Simulation summary

Ge replacing In, plus added H, near the interface of an amorphous HfO$_{2}$ layer on amorphous In$_{3}$GaZn$_{2}$O$_{8}$, 3.3 Å into the amorphous In3GaZn2O8 from interface 1; HSE06 (remark: one site in one model); spin-only total magnetic moment of the supercell, charge state 0 0.00 μ_B
single Mo adatom on the Cu_0.75Pd_0.25 top layer of Cu(111); r2SCAN+rVV10 (remark: not checked against measurements; the added element's arrangement is assumed); lowest hopping diffusion barrier 0.122 eV
a-Si$_{3}$N$_{4}$ with 4.3 NH$_{2}$/nm² and 4.3 NH/nm², reaction Ru(PhEt)(Et-chd) → Ru(PhEt)* + Et-chd (Ru(PhEt)(Et-chd) = (1-ethyl-1,4-cyclohexadiene)(ethylbenzene)ruthenium) at a full inhibitor layer of acetic acid (bound by AcOH + NH2* → C2H3O2* + NH3; 4.3 per nm²), less one molecule per cell,, 1.16 nm² cell, gas at 10 Pa; transition-state theory on r2SCAN+rVV10 (remark: not checked against measurements; crowded by its periodic images; from a constrained structure, not a true saddle; its edge-sharing tetrahedra may be unusually reactive; one patch of a glass that a learned potential made; the slab has a lower form; with estimated vibrations); Arrhenius parameter E$_{a}$ for the rate constant from the adsorbed state at 250 °C 1.94 eV; log10 of the prefactor of the reaction from the adsorbed state in s⁻¹ at 250 °C 16.0; log10 of the rate constant from the adsorbed state in s⁻¹ at 250 °C -2.7
the gas-phase dissociative ionization e⁻ + AsMe2(NHMe) → AsMe2⁺ + NHMe + 2 e⁻; r2SCAN-D4//ωB97X-D3(BJ) (remark: not checked against measurements); thermochemical threshold E$_{th}$(0 K) 10.37 eV
surface reaction CH$_{3}$F_ads → CH$_{3}$_ads + F_ads on CoAl(110), Al/Co termination; optB88-vdW//rev-vdW-DF2 (remark: not checked against measurements); Δ$_{r}$E for separately adsorbed species -1.54 eV
Al-doped 4H-SiC (P6₃mc, 3.0×10²¹ cm⁻³, 6.25% of Si sites substituted), periodic array of neutral dopants, site beside 4 C (hexagonal), at the undoped r2SCAN lattice, site symmetry 3m; r2SCAN (remark: not checked against measurements; another form is close in energy, and other methods may prefer it); spin–orbit coupling (SOC) contribution to the depth of E$_{F}$ below the valence band top for the pure host with rigid bands at the same hole density 0.004 eV
the aqueous equilibrium [Ru(NO3)(H2O)5]⁺ ⇌ [Ru(NO3)(OH)(H2O)4] + H⁺, ligand, in any protonation state: nitrate; ωB97M-V/SMD//B3LYP-D4 with 12 explicit outer waters (remark: this method missed its lab check; the method's mean absolute error on like measurements is 1.6 log units); acid dissociation exponent at 25 °C 9.9; standard Gibbs free energy of reaction at 25 °C 56.5 kJ mol⁻¹
gaseous In(OAc)3; PBE0-D3(BJ); d$_{min}$(In-O), central atom to ligand 2.193 angstrom; maximum centre–ligand In–O bond distance 2.196 angstrom; intrinsic atomic orbital (IAO) charge of the central In atom 1.41 e; Bader charge of the central In atom 1.98 e
a-Al$_{2}$O$_{3}$ (7.2 OH/nm²), surface O atom (bonded to 3 Al; 2.8 Å below the surface's top heavy atom; O-Al 1.74 to 1.84 Å; one of 3 alike); r2SCAN on r2SCAN+rVV10 geometries (remark: one small patch, and a learned potential made the glass; the surface is metastable, as it has a lower form); ground-state partial charge on O from Bader analysis -1.65 e; atoms-in-molecules (AIM) charge on O with the core vacancy present and its charge counted -0.92 e; difference between the highest and lowest initial-state O 1s shifts of like atoms 0.30 eV
pseudomorphic Zn on bare TiC(100); PBEsol (remark: the same calculation in r2SCAN+rVV10 missed its lab check on wetting); film growth energy per atom for ML 1 with unstrained bulk metal as the reference (negative sign = wetting) 0.09 eV; film growth energy per atom for monolayer 2, referenced to the relaxed bulk metal -0.09 eV; film growth energy per atom for monolayer 3, referenced to the relaxed bulk metal -0.04 eV; surface energy change Δγ at 1 ML, with the film metal referenced to its bulk 0.16 J m⁻²; monolayer binding energy per adatom, relative to atoms in vacuum, for the first ML (> 0 if bound) 1.49 eV
a-InGaZnO$_{4}$ at a low density of 5.24 g/cm³, O atom (neighbours Ga at 1.82 Å (which has 4 O), Zn at 1.98 Å (5 O), In at 2.08 Å (5 O)), defect-free, quenched sample 7; r2SCAN (remark: not checked against measurements; a learned potential made the glass); initial-state O 1s binding energy relative to the average for oxygen in the defect-free film -0.29 eV
isolated neutral Tc–Tc atom pair, lowest electronic state found; scalar-relativistic r2SCAN; HOMO level at 0.7 Å separation -4.02 eV; HOMO level at 0.8 Å separation -4.29 eV; HOMO level at 0.9 Å separation -4.15 eV; HOMO level at 1 Å separation -4.17 eV; HOMO level at 1.1 Å separation -3.63 eV; HOMO level at 1.2 Å separation -3.47 eV